Computed values

r2SCAN meta-GGA gives a zinc atom occupying a nickel lattice site (next to 4 Co, 4 Fe and 4 Ni) in MnFeCo2Ni4 (P4mm) (1 in 16) a substitution energy of 0.07 eV.
mBEEF predicts that F substituting for N in HfZrN (P3m1) (1 in 9) (remark: doubtful: it includes the strain energy of another functional's geometry) has a substitution energy of 0.13 eV.
vdW-DF2 predicts that Zr substituting for Ti in TiPdTe4 (P-3m1) (1 in 4) (remark: doubtful: it includes the strain energy of another functional's geometry) has a substitution energy of -0.68 eV.
r2SCAN meta-GGA predicts that a bismuth atom occupying a titanium lattice site (site 2 of 2) in HfTi2SiO8 (Cmm2) (1 in 4) has a substitution energy of 8.16 eV.
optB88-vdW predicts that Mn substituting for Fe in Fe2AlB2 (Cmmm) (1 in 10) (remark: doubtful: it includes the strain energy of another functional's geometry) has a substitution energy of -0.14 eV.
DFT (PBEsol) predicts that an aluminum atom occupying a zinc lattice site in Ti2RuZn (P4/mmm) (1 in 8) has a substitution energy of -0.27 eV.
r2SCAN meta-GGA predicts that a tantalum atom occupying a platinum lattice site (site 3 of 3) in tetragonal Pt3Al (P4/mbm) (1 in 24) (remark: doubtful: a label or description may not fit the structure that was computed) has a substitution energy of -1.17 eV.
r2SCAN+rVV10+SOC predicts that a gold atom occupying a copper lattice site (next to 2 Ag, 6 Cu and 4 Pd) in Pd2AgCu5 (I4/mmm) (1 in 20) (remark: doubtful: it includes the strain energy of another functional's geometry) has a substitution energy of 0.02 eV.